Computed values

CoB2O4 (C2/c) / HISS (remark: not the ground state) / net magnetization: 0.43 Bohr magnetons per atom
rocksaline MgMoN2, at p = 6 GPa / PBEsol / calculated band gap Eg: 0.79 eV
HfNiCuIn (F-43m, no. 216), biaxially strained by -2% in the (001) plane / PET-OMat-S (machine-learned potential) (remark: without LO-TO splitting) / highest Γ-point phonon frequency: 184 cm-1
InLiSn (F-43m, no. 216) / WC / ΔHf: -0.15 eV/atom